{"compound": "hcp Ru(0001) / 7 atomic planes of Ta-terminated WC-type TaN(0001) / hcp Ru(0001) junction", "system": "bottom layer first, near-coincidence cell with 16, 13 and 16 surface unit cells, strain no more than 1.4%, twist angles between neighbouring crystals' close-packed directions θ_1 = 14°, θ_2 = 14°", "method": "r²SCAN", "remark": "an idealized interface", "interplanar separation across the lower Ru/TaN interface [Å]": 2.30, "nearest-neighbor Ru-N distance (shortest) across the lower TaN/Ru interface [Å]": 3.75, "nearest-neighbor Ru-Ta distance (shortest) across the lower TaN/Ru interface [Å]": 2.50}